Calculated properties

PW91 predicts that a (1 1 0) slab of BN (F-43m, #216) (3.8 Å thick layer) (remark: doubtful: it includes the strain energy of another functional's geometry) has a surface energy of 3.05 J/m2.

PW91 predicts that the (110) surface of zinc-blende AlAs (F-43m) (8.1 Å film) (remark: doubtful: it includes the strain energy of another functional's geometry) has a surface energy of 0.71 J/m2.

PBEsol gives a (11-20) slab of wurtzite MgTe (11.4 Å thick layer) a surface energy of 0.34 J/m2.

PBE predicts that the (11-20) surface of SrZn2Sb2 (P-3m1) (9.1 Å film) has a surface energy of 0.40 J/m2.

PBE predicts that the (110) surface of MoGeSi (I4mm) (4.6 Å film) has a surface energy of 1.82 J/m2.

r2SCAN+rVV10 predicts that a (11-20) slab of Ga2AlN3 (P3m1, #156) (4.8 Å thick layer) (remark: doubtful: it includes the strain energy of another functional's geometry) has a surface energy of 2.42 J/m2.

PBE+D3(BJ) gives the (11-20) surface of Al3PAsSb (P3m1) (8.2 Å film) a surface energy of 0.81 J/m2.

PBEsol gives the (010) surface of InAlP2 (Pmc21) (13.8 Å film) a surface energy of 0.67 J/m2.

PBE+D3 predicts that a (11-20) slab of InAlPSb (P3m1, #156) (6.4 Å thick layer) (remark: doubtful: it includes the strain energy of another functional's geometry) has a surface energy of 0.51 J/m2.

SevenNet-0 (machine-learned potential) gives a (11-20) slab of TaNb2P3 (P-6m2, #187) (5.0 Å thick layer) a surface energy of 1.77 J/m2.

PBEsol predicts that a (0 1 0) slab of WMoSi4 (Cmmm, #65) (7.8 Å thick layer) has a surface energy of 2.65 J/m2.

PBE+D3 predicts that the (110) surface of CdO (Fm-3m) (10.0 Å film) has a surface energy of 1.47 J/m2. In experiments on CdO (Fm-3m), the mean surface energy is 0.5 J/m² (rough surface enthalpy from heat of dissolution of powder, heat of solution calorimetry).

LAK gives a (1 0 0) slab of Th2S3-type Ti2O3 (7.9 Å thick layer) (remark: doubtful: it includes the strain energy of another functional's geometry) a surface energy of 1.92 J/m2.

PBEsol predicts that a (0 1 0) slab of Ge2STe (Cm, #8) (16.1 Å thick layer) (remark: doubtful: it includes the strain energy of another functional's geometry) has a surface energy of 0.38 J/m2.

WC gives a (0001) slab of corundum-type Rh2O3 (9.4 Å thick layer) a surface energy of 1.61 J/m2.

PBE+U predicts that a (0 1 0) slab of ScCu3In2O6 (C2/m, #12) (9.8 Å thick layer) (remark: doubtful: it includes the strain energy of another functional's geometry) has a surface energy of 0.94 J/m2.

PBE predicts that a (0 0 1) slab of Mg6SiGe2 (Immm, #71) (20.2 Å thick layer) (remark: doubtful: it includes the strain energy of another functional's geometry) has a surface energy of 0.86 J/m2.

PET-OMat-S+D3(BJ) (machine-learned potential) gives a (1 1 0) slab of ZrPtSi (F-43m, #216) (10.7 Å thick layer) a surface energy of 2.39 J/m2.

r²SCAN predicts that a (1 1 0) slab of TaMoCo2 (Pmmm, #47) (4.3 Å thick layer) (remark: doubtful: it includes the strain energy of another functional's geometry) has a surface energy of 2.59 J/m2.

PBEsol predicts that the (10-10) surface of Mg2ZnO3 (P-3m1) (5.2 Å film) has a surface energy of 2.33 J/m2.

PBE predicts that a (10-10) slab of AgCl (P63mc, #186) (3.6 Å thick layer) (remark: doubtful: it includes the strain energy of another functional's geometry) has a surface energy of 0.06 J/m2.

PBE gives a (10-10) slab of Ni2In3 (P-3m1, #164) (7.5 Å thick layer) (remark: doubtful: it includes the strain energy of another functional's geometry) a surface energy of 1.17 J/m2.

r²SCAN predicts that a (0 1 0) slab of HfPt2Se5Te (Cm, #8) (3.8 Å thick layer) (remark: doubtful: it includes the strain energy of another functional's geometry) has a surface energy of 0.45 J/m2.

PBEsol gives a (11-20) slab of CoCu3Al2 (R-3m, #166) (5.8 Å thick layer) a surface energy of 1.36 J/m2.